First-principles data

Within HSE06 on r²SCAN geometries, an In atom (with a share of the trapped electrons; neighbours O at 2.11, 2.22 and 2.59 Å; nearest metal Zn at 2.64 Å; 3.1 Å from the defect) at interstitial H (charge -1; as a hydroxyl; nearest metals In at 2.6 Å, In at 2.6 Å, Ga at 2.7 Å, Ga at 2.8 Å and Ga at 3.0 Å) in amorphous 1:2:1 indium-gallium-zinc oxide (remark: such values missed their lab check, which had only other elements; a learned potential made the glass; metals trap two of the electrons, and in HSE06 such forms are almost never as stable as charge +1; includes a lasting rearrangement of the glass) is found to have a ¹¹⁵In quadrupolar coupling constant C_Q of -549 MHz and an electric-field-gradient (EFG) asymmetry η of 0.71.